Computed values

Within DFT (LDA), CrAsSe4 (P2/m) (remark: doubtful: it includes the strain energy of another functional's geometry) is found to have a heat of formation of -0.24 eV per atom.
A 2D slab of In8I5Cl3 was studied in DFT-PBE, where its heat of formation equals -0.64 eV per atom.
In6As2PSb3 (P31m, no. 157) was studied in RPBE+D3, where its heat of formation equals -0.15 eV per atom.
TaSi2 (I4/mmm, no. 139) was studied in DFT-r2SCAN (remark: doubtful: it includes the strain energy of another functional's geometry), where its heat of formation equals -0.37 eV per atom. When TaSi2 (P6222) is measured, the formation enthalpy is -28 kcal/mol, or -0.405 eV/atom (approximate value).
NbTaTi2O8 (C2/m, no. 12) was studied in MACE-MPA-0 (machine-learned potential), where its heat of formation equals -2.96 eV per atom.
Within DFT (LDA), GeSnSi2O8 (Immm, no. 71) is found to have a heat of formation of -2.46 eV per atom.
Hf2TiS3Se3 (Cm, no. 8) was studied in r²SCAN+D3(BJ), where its heat of formation equals -1.63 eV per atom.
cubic Cs2AgSbCl6 was studied in DFT-PBEsol (remark: doubtful: it includes the strain energy of another functional's geometry), where its heat of formation equals -1.35 eV per atom.